Calculated properties

Crystal  Space group  Theory  Field gradient Vzz (Ti) [×10²¹ V/m²]  Field gradient's asymmetry (Ti)  Quadrupole coupling size (Ti) [MHz]  Highest NQR line (Ti) [MHz]  Field gradient Vzz (W) [×10²¹ V/m²]  Field gradient's asymmetry (W)
SnWTi2  P4/mmm, no. 123  DFT-r2SCAN  -6.74  0.38  40.3  8.50  -16.8  0.00